Calculated properties

With r2SCAN on HSE06 geometries, we obtain for a hafnium substitutional on yttrium adjacent to a nitrogen substitutional on oxygen in cubic yttria (charge +1, spin 1/2, on the Y site with 6 O at a mean 2.28 Å, about C1 symmetry, nucleus: Y with 5 O at 2.24 to 2.33 Å and 1 N at 2.40 Å, 2.4 Å from the atom with the most spin) (remark: the isotropic part lacks core polarization) an isotropic ⁸⁹Y hyperfine coupling a of 6.47 MHz and an axial ⁸⁹Y hyperfine coupling b (A∥ = a + 2b) of -0.31 MHz.